DFT results

With r2SCAN-L, we obtain for Nb4Mn4Ni4AlGa3 (P-43m, cubic) (remark: doubtful: it includes the strain energy of another functional's geometry) a formation energy referenced to the F-43m phases of NbMnNiAl and NbMnNiGa of -0.181 meV per atom.
Calculations on Nb2Mn2Ni2AlGa (P-4m2, tetragonal) with TPSS (remark: doubtful: it includes the strain energy of another functional's geometry) yield a formation energy referenced to the F-43m phases of NbMnNiAl and NbMnNiGa of -0.069 meV per atom.